DFT results

Compound; Space group; Case; Functional; Result
Al1 Cs2 Li1 Sb2; Ibam; -; r2SCAN+rVV10; mean atomic volume 34.1 Å³ per atom
H2 P2 Sc2 Zr1; R-3m; -; linear response in PBEsol; λe-ph 0.19
Nb7 Sc1; Im-3m; -; DFT-r2SCAN; magnetic moment 0.00 μB per atom
C1 K1 N1 O1; R-3c; -; DFT-HSE06; calculated energy gap 6.32 eV
LaCoSiH; P4/nmm; -; DFT-PBEsol; "logarithmic average phonon frequency ω_log 21.0 meV; λL (clean limit) 71 nm; intrinsic coherence length ξ0 1129 nm; λ⟨ω²⟩ 607 meV²"
Al1 Ge1 O5 Y1; Pbam; -; DFT-r2SCAN; high-frequency dielectric constant ε∞ (r2SCAN) 3.65
Ba1 Ca3 O12 Zr4; R3; -; DFT-r2SCAN; calculated energy gap 4.60 eV
Nb5 Sb2 Te2; C2/m; -; DFT-r2SCAN; "density 8.13 g/cm³; ΔE vs. competing phases 24 meV per atom; cohesive energy (E_coh) 5.04 eV atom⁻¹; electronic density of states at the Fermi level N(EF) 0.51 per eV per atom"
As1 Rb1 Sr1; P6_3/mmc; -; DFT-HSE06; calculated smallest direct band-gap energy Eg,dir 1.36 eV
BaInSnP2; P-3m1; temperature: 300; Boltzmann equation in PET-MAD, on a structure that the potential relaxed and DFT didn't; "proportion of lattice thermal conductivity due to interband phonon tunnelling at 300 K (Boltzmann transport, machine-learned interatomic potential) 2 %; four-phonon scattering fraction for heat-carrying phonons at 300 K (BTE, MLIP) 13 %; mean free path above which phonons carry half of the heat at 300 K (Boltzmann transport, machine-learned potential) 37.2 nm"
Hg3SO4; P2/c; -; r2SCAN+rVV10; mean atomic volume 18.4 Å³ per atom
O4 Si1 Te1; Pnma; -; DFT-HSE06; ε(0) 7.6
Bi1 Cu1 Pd1 Zr1; F-43m; -; DFT-r2SCAN; "density 10.40 g/cm³; ΔE vs. competing phases 298 meV per atom; cohesive energy (E_coh) 4.17 eV atom⁻¹; electronic density of states at the Fermi level N(EF) 0.43 per eV per atom"
Hf1 Pb9; P4/mmm; -; r2SCAN+rVV10; "density 11.68 g/cm³; ΔE vs. competing phases 68 meV per atom; cohesive energy (E_coh) 3.42 eV atom⁻¹; electronic density of states at the Fermi level N(EF) 0.53 per eV per atom"
AgBi3O4Cl2; Amm2; -; DFT-r2SCAN; mean atomic volume 18.4 Å³ per atom
Nb1 Sb1 Ti2; P4_2/mmc; -; DFT-r2SCAN; "hyperbolic window width ΔE 0.00 eV; C* 5; CIELAB L* 80; CIELAB a* 0.00; CIELAB b* 5; smallest eigenvalue of the plasma frequency tensor 3.21 eV"